DFT results

ordered Ge0.125Si0.875 (Amm2)
functional: PBEsol
remark: without LO-TO splitting
maximum zone-center phonon frequency (no LO-TO splitting): 501 cm-1

C6Ni21Ti2 (Fm-3m)
functional: PBE
maximum site-projected spin moment: 0.000 Bohr magnetons

Al2LaO6Y (P4/mmm)
functional: SevenNet-0 (machine-learned potential)
min. optical phonon freq. at Γ (imag. as negative): -85.88 cm-1

Sr2SnTiO6 (P4/mmm)
functional: LDA
mean atomic volume: 12.4 Å3/atom

AsBrFe2 (P-6m2)
functional: r²SCAN
D(E) averaged from about 0.2 eV below to about 0.2 eV above EF: 1.165 states/eV per atom
Fermi velocity averaged over the Fermi surface: 1.957 10⁵ m/s
spin polarization P close to the Fermi level: -46.07 %
maximum site-projected spin moment: 2.758 Bohr magnetons

ordered In0.5Ga0.5S (R3m)
functional: PBE+D3(BJ)
mean atomic volume: 23.7 Å3/atom

WHfSe4, sheet
functional: PBE
electron work function: 5.53 eV

ordered TiS0.5Se1.5, two-dimensional crystal, +1.5% uniaxial strain in its plane, at right angles to a shortest lattice vector
functional: LDA
a-axis lattice constant: 3.384 Å
lattice constant b: 5.989 Å
average distance from each atom to its closest neighbor: 2.445 Å
vertical height h between the lowest and highest atoms: 3.113 Å
shortest Se–X distance (X in the first shell): 2.508 Å
longest Se–X distance (X = first-shell neighbor): 2.537 Å

BiSb3Se2Te4, two-dimensional crystal
functional: HSE06
ionisation energy: 5.43 eV

InB3N2P2 (Cm)
functional: r2SCAN+D3(BJ)
mean first-shell distance ⟨R⟩ for the In site: 2.151 Å

Ag3Br2Cl (P-3m1)
functional: GFN1-xTB (tight binding)
remark: doubtful
hole effective mass (harmonic mean over directions): 0.781 m₀

BeMg3S3Se (R3m)
functional: PET-OMAD-S (machine-learned potential)
mean atomic volume: 21.2 Å3/atom